Calculated properties

At the DFT-LDA level, the (11-20) face of NiCo2Ge2 (space group P-6m2) (7.7 Å thin film) (remark: not the ground state) shows a workfunction of 5.10 eV. According to r²SCAN, a (100) film of CrP2 (about 7 Å thick, with W for the outermost Cr) has a workfunction of 4.60 eV. According to GGA-PBEsol, the (11-20) face of Nb3VGa2C2 (space group P3m1) (6.1 Å thin film) has a workfunction of 3.66 eV. According to GGA-PBEsol, the (100) face of LaPtAuSi2 (space group P4/nmm) (10.8 Å thin film) has a workfunction of 4.17 eV.